Calculated properties

crystal; space group; theory; atomic volume [Å^3/atom]
trigonal Lu4O4NCl; P-3m1; PBE; 15